At the r2SCAN meta-GGA level, Sr2FeRuO6 [I4/m] shows an enthalpy of formation of -2.23 eV atom⁻¹. According to rev-vdW-DF2, Th<sub>2</sub>N<sub>2</sub>Te [I4/mmm, #139] has an enthalpy of formation of -1.92 eV atom⁻¹. At the DFT (PBE) level, Y4B3C13 [Pm] shows an enthalpy of formation of -0.18 eV atom⁻¹. At the r2SCAN+U+rVV10 level, K<sub>2</sub>MnCl<sub>6</sub> [Fm-3m, #225] shows an enthalpy of formation of -1.64 eV atom⁻¹. According to r2SCAN meta-GGA, CsGdZnTe<sub>3</sub> [Cmcm, #63] has an enthalpy of formation of -1.31 eV atom⁻¹. According to r2SCAN meta-GGA, Na<sub>2</sub>Te<sub>2</sub>O<sub>7</sub> [Imma, #74] has an enthalpy of formation of -1.38 eV atom⁻¹. At the r2SCAN+U level, zinc-blende CuCl [F-43m] shows an enthalpy of formation of -0.54 eV atom⁻¹. Experiment gives it a formation enthalpy of -137.2 kJ/mol (nantokite, 298 K). At the r2SCAN+D4 level, P<sub>2</sub>S<sub>18</sub> [C2, #5] shows an enthalpy of formation of -0.04 eV atom⁻¹.